Computed values

DFT-PBE predicts that ScYP2O8 (space group #119) has a transverse sound velocity v_t of the polycrystalline aggregate of 4.021 km/s and a Debye temperature from elastic wave velocities of 592.8 K. HSE06@PBE gives AlLaH6 (11-20) (space group #166) (6.4 Å film) a valence band maximum below the vacuum level of 5.89 eV.